First-principles data

Task: estimate the r²SCAN result for BaRuZn₃ (Imma).
Answer: energy of formation -0.2 eV/atom

Task: estimate the r²SCAN result for Ca₂Pt₂GaGe₃ (Cm).
Answer: states at Fermi level with spin-orbit coupling 0.34 per eV per atom

Task: estimate the r²SCAN result for LaCu₃Ge (Cmcm).
Answer: mean Bader charge (La) 1.56 e, mean Bader charge (Cu) -0.29 e and mean Bader charge (Ge) -0.70 e

Task: estimate the r²SCAN+U+rVV10 result for In3CrCl6 (R-3c).
Answer: hole mass (in the ab plane) 0.73 m_e and hole mass (along c) 3.2 m_e